DFT results

Task: estimate the PBE result for tetragonal STO (remark: doubtful).
Answer: lowest optical phonon at the zone centre (negative if imaginary) -141.3 cm⁻¹

Q: What does PET-OMAD-S (machine-learned potential) give for Sn3GeSi8 [Cm]?
A: The lowest optical phonon at the zone centre (negative if imaginary) is 48.26 cm⁻¹.